Computed values

| Compound | Case | Method | Length of the shortest adsorbate-to-surface F-Hf bond [angstrom] | Length of the shortest adsorbate-to-surface Hf-O bond [angstrom] | Largest adsorption-induced change in Hf-F bond length [angstrom] |
|---|---|---|---|---|---|
| HfF4 adsorbed on the hydroxylated monoclinic HfO2 (-111) surface (2.3 terminal OH/nm² and 2.3 bridging OH/nm²) | 0.76 intact molecules per nm² | r²SCAN+rVV10 | 2.13 | 2.17 | 0.182 |